According to HSE06 on r2SCAN geometries, a Zn atom (with a share of the trapped electrons; neighbours O at 1.96, 2.03 and 2.05 Å; nearest metal In at 2.67 Å; 1.94 Å from the defect) at an O vacancy holding one H (charge -1; as H on metal; the missing O was bonded to 1 In, 1 Ga and 1 Zn; nearest metals In at 1.8 Å, Zn at 1.9 Å, Ga at 2.1 Å, In at 2.7 Å and In at 3.5 Å) in amorphous InGaZnO4 (remark: such values missed their lab check; a learned potential made the glass; it may ionize in a larger cell; metals trap two of the electrons, and in HSE06 such forms are almost never as stable as charge +1) has a quadrupole coupling C_Q of ⁶⁷Zn of 31.6 MHz and a field-gradient asymmetry η of 0.17.